Crystal	Space group	System	Functional	Calculated band gap Eg [eV]	observed
Ge2Si5	R3m	-	DFT-r2SCAN	0.70	-
BaPbTiSe4	P2_1/m	-	DFT-HSE06	2.57	-
BaGdS2	R-3m	-	DFT-PBEsol	0.00	-
C13H10N4O5	C2	(010) in-plane biaxial strain of +1.5%	HISS	3.37	-
Pd3Cu7	C2/m	+2.4% strain along the [001] axis, no transverse cell relaxation	DFT-HSE06	0.00	-
molybdenum(IV) oxide (MoO2)	Pa-3	-	HSEsol	0.00	-
brookite TiO2	Pbca	+0.75% uniaxial strain along [100]	DFT-PBEsol	2.32	unstrained TiO2 (brookite, Pbca): band gap = 3.0 eV
C3Br3N3	C2/c	same cell size and shape as C3Cl3N3	r²SCAN50+SOC	7.10	-